formula & symmetry & system & method & E$_{ad}$ of O using RPBE [eV] \\
\hline
Sb1 Se1 Y2 & P4/mmm & (001) surface plane & RPBE & -1.33 \\